Simulation summary

| formula | symmetry | method | theoretical derivative of the energy gap with respect to ln V [eV] | pressure derivative of the band gap [meV per GPa] | theoretical dE_g^dir/d ln V [eV] |
|---|---|---|---|---|---|
| Br1 I4 K1 Sr2 | I4/mcm | r2SCAN+rVV10 | 1.94 | -102.2 | 1.94 |
| Bi1 Ca1 Rb1 | P4/nmm | r2SCAN+rVV10 | -3.41 | 182.4 | -3.60 |
| Ba1 Ge2 S5 | Cm | r2SCAN+rVV10 | 2.35 | -73.8 | 1.61 |
| Hf2 O6 Zr1 | P-3m1 | r2SCAN | -3.09 | 11.6 | -3.44 |
| RbLaF4 | I41/amd | r2SCAN | -5.16 | 84.4 | -5.18 |
| Cs1 N1 O3 Si2 | Imma | r2SCAN+rVV10 | -7.64 | 147.3 | -7.64 |
| Cs1 F7 Sc2 | P4/mmm | r2SCAN | -1.40 | 24.7 | 0.82 |
| Mg1 N6 | Ama2 | r2SCAN | 0.18 | -217.2 | 0.22 |